Calculated properties

At the DFT-r2SCAN level, V5Ru (Cmmm) ((100)-plane biaxial strain: -0.75%) shows a cell length a of 4.269 angstrom, a b lattice parameter of 8.878 angstrom, a length of lattice vector c of 4.136 angstrom, a crystallographic density Dx of 7.538 g cm⁻³, an average nearest-neighbor distance ⟨dNN⟩ of 2.538 angstrom and a d_min(V–first shell) of 2.526 angstrom. At the DFT-HSE06 level, NaBTiO4 (I-4) shows a cell length a of 4.929 angstrom, a length of lattice vector c of 7.300 angstrom, a crystallographic density Dx of 2.728 g cm⁻³ and an average nearest-neighbor distance ⟨dNN⟩ of 1.649 angstrom. According to DFT-r2SCAN, TiNbAlC (P-3m1) has a cell length a of 3.078 angstrom, a length of lattice vector c of 13.87 angstrom, a crystallographic density Dx of 5.247 g cm⁻³ and an average nearest-neighbor distance ⟨dNN⟩ of 2.329 angstrom. At the DFT-r2SCAN level, BaCa (R-3m) shows a cell length a of 4.186 angstrom, a length of lattice vector c of 20.92 angstrom, a crystallographic density Dx of 2.784 g cm⁻³ and an average nearest-neighbor distance ⟨dNN⟩ of 4.186 angstrom. In the lab, GeO2 (amorphous) shows a density of 3.604 g/cm³. At the DFT-HSE06 level, alpha-PbO2-type GeO2 (Pbcn) shows a cell length a of 4.307 angstrom, a b lattice parameter of 5.316 angstrom, a length of lattice vector c of 4.761 angstrom, a crystallographic density Dx of 6.375 g cm⁻³, an average nearest-neighbor distance ⟨dNN⟩ of 1.864 angstrom and a d_min(Ge–first shell) of 1.864 angstrom. According to DFT-r2SCAN, CoPdNi4 (P3m1) (+2.4% [11-20] uniaxial strain) has a cell length a of 2.537 angstrom, a length of lattice vector c of 12.23 angstrom, a crystallographic density Dx of 9.594 g cm⁻³, an average nearest-neighbor distance ⟨dNN⟩ of 2.456 angstrom, a d_min(Pd–first shell) of 2.537 angstrom and a longest Pd–neighbour distance in the first coordination sphere of 2.654 angstrom. When Al2Cu (khatyrkite, I4/mcm) is measured, the density is 4.42 g/cm³ (calculated from X-ray cell, natural crystal with minor Zn). At the DFT-PBEsol level, Al2Cu (Pmmm) shows a cell length a of 2.655 angstrom, a b lattice parameter of 3.628 angstrom, a length of lattice vector c of 8.919 angstrom, a crystallographic density Dx of 4.542 g cm⁻³ and an average nearest-neighbor distance ⟨dNN⟩ of 2.644 angstrom. According to DFT-r2SCAN, Sr2SSe (P4/mmm) has a cell length a of 4.357 angstrom, a length of lattice vector c of 6.163 angstrom, a crystallographic density Dx of 4.062 g cm⁻³ and an average nearest-neighbor distance ⟨dNN⟩ of 3.081 angstrom.